* TiNbMnRu [P4mm], rhenium replacing manganese, 1 of 8 replaced: PBEsol average DOS within approximately ±0.4 eV of the Fermi level 0.407 states/eV per atom